Crystal, Symmetry, System, Method, Remark, Result
C1 Fe1 La1 N1(1 0 0) slab, P4/nmm, 3.6 Å film, r²SCAN, -, work function Φ 2.7 eV
Nb-Mn-Rh compound Nb2Mn3Rh, P6_3/mmc, "ruthenium atom occupying a rhodium lattice site (RuRh), 1 in 6", r2SCAN+SOC, -, substitution energy E_sub 0.4 eV
indium copper oxide (InCu3O2), Cmce, "(0 1 0) face, 11.0 Å film", r²SCAN, -, mean nearest-neighbour (NN) spacing 1.914 Å; film thickness (nucleus to nucleus) 9.796 Å; minimum interatomic distance 1.797 Å
Mo1 Se6 Te2 W3, Cm, "iodine atom occupying a tellurium lattice site (ITe), 1 in 4", r2SCAN+rVV10, -, length of lattice vector a 6.687 Å; b lattice parameter 27.06 Å; c-axis lattice parameter 3.353 Å; average bond length at the dopant site (3 nearest neighbors) 2.775 Å; relative change in mean atomic volume -0.646 %
Ni-Cu-Al compound Ni6CuAl5, Immm, -, MACE-MPA-0 (machine-learned potential), -, bulk elastic modulus 164 GPa
Y-Pt-Ag compound YPtAg2, I4/mmm, -, PET-OMAD-S (machine-learned potential), without LO-TO splitting, highest optical phonon frequency at Γ 190 cm^-1
Se4 Te1 V1, C2/m, "2D form, 1 layer", HSEsol, -, net magnetic moment μ 0.2 μB/atom
Ag1 In2 Sb1 Te2, I-4m2, -, r²SCAN, -, Voigt–Reuss–Hill shear modulus 16.18 GPa; VRH Young's modulus 43.03 GPa; C11 69.11 GPa; C12 22.59 GPa; C13 34.94 GPa; C33 55.44 GPa